First-principles data

We ran PET-OMat-S (machine-learned potential) on Ba2SrTi3O9 in P4mm (-0.8% biaxial strain in the (001) plane) and found that its energy relative to the unstrained cell is 1.167 meV/atom and its mean in-plane stress, positive in tension is -1.730 GPa. When ε-MoO3 (+1.6% uniaxial strain along [010], other dimensions held) is calculated with r2SCAN+rVV10, the energy relative to the unstrained cell is 2.749 meV/atom and the uniaxial stress, positive in tension is 4.421 GPa. When Fe2Pt3PdNi2 in Pmm2 (-2.4% uniaxial strain along [001], other dimensions held) is calculated with EAM (force field), the energy relative to the unstrained cell is 5.077 meV/atom and the uniaxial stress, positive in tension is -5.351 GPa. We ran PET-OMat-S (machine-learned potential) on Fe2PtPdNi4 in Pmmm (+1% biaxial strain in the (001) plane) and found that its energy relative to the unstrained cell is 1.744 meV/atom and its mean in-plane stress, positive in tension is 2.220 GPa. We ran GFN1-xTB (tight binding) on rock-salt TiN (+2% biaxial strain in the (001) plane) and found that its energy relative to the unstrained cell is 9.190 meV/atom and its mean in-plane stress, positive in tension is 7.076 GPa. We ran PET-OMAD-S (machine-learned potential) on wurtzite InAs in P63mc (+2% uniaxial strain along [1-100], other dimensions held) and found that its energy relative to the unstrained cell is 2.876 meV/atom and its uniaxial stress, positive in tension is 1.622 GPa. When Fe2PtNi5 in Pmmm (-1.2% biaxial strain in the (100) plane) is calculated with EAM (force field), the energy relative to the unstrained cell is 1.681 meV/atom and the mean in-plane stress, positive in tension is -2.053 GPa. We ran PBE+D3(BJ) on InTe in P63/mmc (-3.6% biaxial strain in the (0001) plane) and found that its energy relative to the unstrained cell is 19.77 meV/atom and its mean in-plane stress, positive in tension is -2.557 GPa. When ordered Zr0.25Ti0.75Si2 in Amm2 (+1.5% uniaxial strain along [100]) is calculated with PBEsol, the energy relative to the unstrained cell is 2.698 meV/atom and the uniaxial stress, positive in tension is 3.787 GPa. We ran r2SCAN+D3(BJ) on α-Bi2SeO5 (-4.5% biaxial strain in the (100) plane, other dimensions held) and found that its energy relative to the unstrained cell is 32.26 meV/atom and its mean in-plane stress, positive in tension is -7.405 GPa. We ran rev-vdW-DF2 on Rb2PdF6 in Fm-3m (-1% biaxial strain in the (001) plane) and found that its energy relative to the unstrained cell is 0.428 meV/atom and its mean in-plane stress, positive in tension is -0.312 GPa. When SiSn in Imm2 (+2.4% biaxial strain in the (001) plane, other dimensions held) is calculated with LDA, the energy relative to the unstrained cell is 13.28 meV/atom and the mean in-plane stress, positive in tension is 3.258 GPa.